1. rhombohedral Cs2F12KSc3 (space group R-3m): DFT (r2SCAN) distance between the nearest scandium and fluorine atoms 1.96 angstrom, distance between the nearest potassium and fluorine atoms 2.69 angstrom, distance between the nearest cesium and fluorine atoms 2.94 angstrom
2. triclinic C28H40NiO2P2 (space group P-1): r2SCAN+rVV10 distance between the nearest hydrogen and carbon atoms 1.08 angstrom, distance between the nearest carbon and oxygen atoms 1.31 angstrom, nearest-neighbour spacing d(C–C) 1.37 angstrom, distance between the nearest carbon and phosphorus atoms 1.76 angstrom, distance between the nearest nickel and oxygen atoms 1.85 angstrom
3. LiBaPmSe3 (space group P21/m): r2SCAN+rVV10 distance between the nearest lithium and selenium atoms 2.52 angstrom, distance between the nearest promethium and selenium atoms 2.90 angstrom, distance between the nearest barium and selenium atoms 3.30 angstrom
4. triclinic FrSb2Se4 (space group P-1): r2SCAN+rVV10 nearest-neighbour spacing d(Se–Se) 2.39 angstrom, distance between the nearest antimony and selenium atoms 2.57 angstrom, distance between the nearest francium and selenium atoms 3.67 angstrom
5. cubic Mo15Nb (space group Pm-3m): DFT (r2SCAN) nearest-neighbour spacing d(Mo–Mo) 2.72 angstrom, distance between the nearest niobium and molybdenum atoms 2.75 angstrom
6. tetragonal At2K2ORb2 (space group I4/mmm): r2SCAN+rVV10 distance between the nearest potassium and oxygen atoms 2.68 angstrom, distance between the nearest rubidium and oxygen atoms 2.68 angstrom, distance between the nearest potassium and astatine atoms 3.75 angstrom
7. SrYAu2Ga2 (space group P-3m1): DFT (r2SCAN) distance between the nearest gold and gallium atoms 2.64 angstrom, distance between the nearest yttrium and gold atoms 3.06 angstrom, distance between the nearest strontium and gallium atoms 3.45 angstrom
8. tetragonal IK4O5 (space group I4): DFT (r2SCAN) distance between the nearest iodine and oxygen atoms 1.84 angstrom, distance between the nearest potassium and oxygen atoms 2.63 angstrom